- Pca2_1 ZrO2 (110) slab in vacuum (6 cation layers), polar axis c, bare: one-shot HSE06 on r2SCAN+rVV10 orbitals and geometries (remark: not checked against measurements; the k-mesh can miss a band edge) VBM depth below the mean vacuum level of the two faces 6.61 eV, mean of the top- and bottom-surface EAs 1.41 eV, calculated band gap (counting any surface states) 5.19 eV
- Pca2_1 Hf0.5Zr0.5O2 (001) slab in vacuum (6 cation layers), polar axis c, Hf and Zr in alternate planes, with 2 H2O taken up on each face per 26 Å² cell, faces named by its polarization as cut: one-shot HSE06 on r2SCAN+rVV10 orbitals and geometries (remark: not checked against measurements; the film left that phase as it relaxed, and what it became depends on the search; sensitive to the arrangement of H; the k-mesh can miss a band edge) ionization potential (IP) on the positive-polarization side 7.47 eV, IP (P⁻ surface) 7.46 eV, Eea (positively polarised face) 1.91 eV, electron affinity (EA) on the face with negative polarisation charge 1.91 eV, calculated band gap (counting any surface states) 5.56 eV
- free-standing HfO2 slab (parent phase: non-polar orthorhombic Pbcn, orientation: (100), cation layers: 4), indexed on a 4.9 × 5.7 × 5.2 Å cell, bare: HSE06 on r2SCAN+rVV10 geometries (remark: this method missed its lab check; the k-mesh can miss a band edge) IE from the bulk valence band edge (two-face mean) 8.89 eV
- 3-cation-layer unsupported (112) slab of anatase TiO2 (space group I41/amd), bare: r2SCAN+rVV10 (remark: not checked against measurements; the k-mesh can miss a band edge) VBM depth below the mean vacuum level of the two faces 8.27 eV, mean of the top- and bottom-surface EAs 5.17 eV, calculated band gap (counting any surface states) 3.10 eV
- a free-standing (-111) film of 6 cation layers cut from monoclinic (P21/c) HfO2, bare, doped with 2 Lu for Hf and 1 O vacancy per 44 Å² cell, dopants in the outermost cation layer: r2SCAN+rVV10 (remark: not checked against measurements; the k-mesh can miss a band edge; 4f levels left out) ionization potential (IP) at the face nearest the dopants 5.95 eV, ionisation potential of the surface furthest from the dopants 6.84 eV, χ (dopant-side surface) 1.89 eV, χ (surface far from the dopants) 2.78 eV, calculated band gap (counting any surface states) 4.06 eV
- 3-cation-layer free-standing (0001) slab of hexagonal wurtzite AlN (P63mc), 2×2 cell, with 3 × (F⁻ added on the positive face and H⁺ added on the negative face) per 33 Å² cell: one-shot HSE06 on r2SCAN+rVV10 orbitals and geometries (remark: not checked against measurements; sensitive to the arrangement of H; the k-mesh can miss a band edge) ionization potential (IP) on the positive-polarization side 9.56 eV, IP (P⁻ surface) 4.90 eV, Eea (positively polarised face) 5.47 eV, electron affinity (EA) on the face with negative polarisation charge 0.81 eV, calculated band gap (counting any surface states) 4.09 eV
- free-standing α-Ga2O3(01-12) slab (corundum, R-3c) with 14 cation layers, indexed on a 5.0 × 5.0 × 13.4 Å cell, bare: r2SCAN+rVV10 (remark: not checked against measurements; the k-mesh can miss a band edge) VBM depth below the mean vacuum level of the two faces 6.98 eV, mean of the top- and bottom-surface EAs 3.98 eV, calculated band gap (counting any surface states) 2.99 eV